Calculated properties

## Si: silicon with 1 H added and 2 Si removed, in charge state −1, structure 82d5be
PBEsol results
energy relative to the starting structure: -1.20 eV